DFT (r2SCAN) gives Li₁₅Cu₈Si₆ [P3̄] (wavelength: 633, thickness: 10) a color coordinate difference a* − b* of -24.
DFT (r2SCAN) gives Sc6Ir7Al16 [Fm-3m] a color coordinate difference a* − b* of -8.
DFT (r2SCAN) predicts that Li2Pd2Sn [R3m] has a color coordinate difference a* − b* of -7.
DFT (PBEsol) gives Li6Au7Al16 [Fm-3m] (wavelength: 633, thickness: 10) a color coordinate difference a* − b* of 4.
DFT (r2SCAN) gives Chevrel-type CdMo₆S₈ a color coordinate difference a* − b* of 8.
DFT (r2SCAN) gives CaAl₄ [I4/mmm] a color coordinate difference a* − b* of 9.
DFT (r2SCAN) predicts that SrOsO₃ [Pm3̄m] has a color coordinate difference a* − b* of -46.
DFT (r2SCAN) gives PbMo₂O₆ [P4/mmm] a color coordinate difference a* − b* of 24.
DFT (r2SCAN) predicts that Mg₂Pd₂Sn [R3̄m] has a color coordinate difference a* − b* of 4.